r²SCAN+rVV10 run on single Au adatom on 3% biaxially tensile-strained Pt(111) (remark: this method missed its lab check on metal adatoms; the slab's magnetism may be an artefact) finished: E_ads (vs. isolated atom, negative = bound) = -3.582 eV
r²SCAN+rVV10 run on single Al adatom on Cu(100) with both in-plane lattice constants reduced by 3% (remark: this method missed its lab check on metal adatoms) finished: E_ads (vs. isolated atom, negative = bound) = -3.669 eV